Calculations on the [SnCl2(OH)4]²⁻ dianion in the aqueous phase (S = 0 state in an octahedral environment) with ωB97M-V/SMD//B3LYP-D4 with no outer waters yield a q_IAO(Sn) of 1.72 e, an average IAO charge per Cl ligand of -0.62 e, an average IAO charge per hydroxide ligand of -0.62 e and a most positive H atomic charge (IAO) of 0.377 e.